Computed values

crystal  symmetry  case  functional  remark  result
tantalum mononitride (TaN)  P-6m2, no. 187  self-supporting film (orientation (0001), thickness 0.72 nm), 5 atomic planes, Ta termination on each side, ordered O adsorption on the top surface at 6.7 atoms nm⁻², [11-20] transport at 300 K  PBEsol + non-self-consistent spin-orbit coupling on rescaled r2SCAN geometries  not checked against measurements; a slightly lower magnetic state may exist  ballistic conductance per width 7.45 G₀/nm; ballistic conductance per cross-sectional area 0.804 ×10¹⁵ S/m²; ratio to the bulk's ballistic conductance per area 42.3; ratio to the bulk's conductivity (at the same constant relaxation time) 41.5
reaction MoH((CH3)3CN)2Cl* + H* → Mo((CH3)3CN)2Cl* + H2* on Mo(110)  -  -  RPBE//rev-vdW-DF2  a ligand is bound by another atom than usual; probably too high; only an estimate, as no saddle converged; further bonds break past the saddle  activation barrier from the separately adsorbed reactants 1.63 eV
gas-phase DEA reaction Te(SiH<sub>3</sub>)Cl + e⁻ → Te(SiH<sub>3</sub>)⁻ + Cl  -  -  B2GP-PLYP-D3(BJ)//ωB97X-D3(BJ)  not checked against measurements  thermochemical threshold energy at 0 K 0.15 eV
a-HfO<sub>2</sub> with an OH site density of 6.7 sites/nm²  -  reaction O-H* + HfCp2Cl2 → O-Hf(C5H5)2Cl* + HCl (HfCp2Cl2 = dichlorobis(cyclopentadienyl)hafnium) at a full inhibitor layer of butanethiol (bound by BuSH + OH* → C4H9S* + H2O; 3.3 per nm²), at a gas pressure of 10 Pa, in a 1.19 nm² simulation cell  transition-state theory on ωB97M-V//r2SCAN+rVV10  not checked against measurements; from a constrained structure, not a true saddle; one patch of a glass that a learned potential made; the products lie above the transition state; the top may be a constrained point on the way into the layer; with estimated vibrations  log10 of the rate constant of the reaction from the adsorbed state in s⁻¹ (250 °C) -4.2
F-covered TiN(100) at a coverage of 11.2 F atoms/nm², starting from the clean surface  -  0.71 nm² slab cell  r2SCAN+rVV10  the slab may be too thin  mean Bader charge before the modification (surface Ti bonded to 1 F of the added atoms) 1.84 e; mean Bader charge after the modification (surface Ti bonded to 1 F of the added atoms) 2.10 e; mean length of the intact back bonds to N before the modification (surface Ti bonded to 1 F of the added atoms) 2.092 Å; mean length of the intact back bonds to N after the modification (surface Ti bonded to 1 F of the added atoms) 2.169 Å
Ti(NMe2)4 adsorbed on Ru(0001), with a quarter layer of O in hcp hollows (2×2)  -  coverage 0.99 per nm², intact  rev-vdW-DF2  not checked against measurements  adsorption energy (negative if bound) -1.96 eV
nickel disilicide (NiSi<sub>2</sub>)  Fm-3m, no. 225  r2SCAN lattice parameters and atomic positions  LAK  -  mean Fermi velocity 7.93 ×10⁵ m/s
TiSi2  Fddd  P trapped at a vacancy of Ti, P next to 7 Si and 4 Ti, one Si atom moved from its own site to a site of Ti  DFT (r2SCAN)  -  Bader charge of P -1.15 e; Bader volume of P 17.8 Å³
CoSi thermal ALD with alternating Co(CO)<sub>3</sub>(NO) and SiH<sub>3</sub>N(CH<sub>3</sub>)<sub>2</sub> pulses, Co(CO)<sub>3</sub>(NO) first, on CoSi(100) with mixed Co–Si termination  -  doses: 10 Pa for 2 s then 100 Pa for 10 s, with 5 s purges  a mean-field microkinetic model on optB88-vdW//rev-vdW-DF2 (worse than guessing on published processes)  this model missed its lab check; growth from the precursor alone may be false; the model has no sink for the precursor's carbon, so any that stays limits growth; saturation is unsure, as dense layers rebuild the surface; no growth of CoSi, with solid SiO2 favoured; that may be false, as this functional puts deposition too far uphill; the precursor alone deposits more if its residues can form a compound  net Co growth per cycle (300 °C) 0.060 atoms/nm²; net Si growth per cycle (300 °C) 0.12 atoms/nm²
Si(100)-(2×1) slab with one H per dimer atom, after 2.5 HF molecules per nm² are adsorbed  -  1.18 nm² slab cell  r2SCAN+rVV10  a rebuilt layer, which a real surface needn't reach; from a provisional projection  mean ICOHP of the intact back bonds to Si before the modification (surface Si bonded to 1 H of the added atoms) -5.49 eV; mean ICOHP of the intact back bonds to Si after the modification (surface Si bonded to 1 H of the added atoms) -5.56 eV
C-doped antipolar orthorhombic Pbca Hf<sub>0.5</sub>Zr<sub>0.5</sub>O<sub>2</sub> with 6.25% of the cation sites occupied by C  -  no applied stress, one SQS realization with cell contents Hf<sub>15</sub>Zr<sub>15</sub>C<sub>2</sub>O<sub>64</sub>  r2SCAN+rVV10  -  effective coordination number of C 3.0; mean bond length of C 1.289 Å; effective coordination number of Hf 6.7; mean bond length of Hf 2.131 Å; effective coordination number of Zr 6.7; mean bond length of Zr 2.141 Å
low-cristobalite SiO<sub>2</sub>(101) carrying 4.9 single silanol (≡Si–OH) sites per nm²  -  etch step (*O)3Si(OCH3) + HF(g) + H2O(g) → (*O)2SiF(OCH3) + *OH + H2O(g) (HF breaking the Si-O back bond, with H2O as the proton's relay), A<sub>cell</sub> = 1.63 nm²  HSE06-D3(BJ)//r2SCAN+rVV10  -  calculated gap of the thin slab with its surface states (before the step) 7.31 eV; highest occupied level of the slab (before the step, relative to vacuum) -8.57 eV; lowest unoccupied level of the slab (before the step, relative to vacuum) -1.26 eV; calculated gap of the thin slab with its surface states (after the step, with any gaseous product gone) 7.47 eV; highest occupied level of the slab (after the step, with any gaseous product gone, relative to vacuum) -8.68 eV; lowest unoccupied level of the slab (after the step, with any gaseous product gone, relative to vacuum) -1.21 eV